Computed values

r2SCAN run on IrY2O6 [#14] finished: conduction-band effective mass = 3.20 m0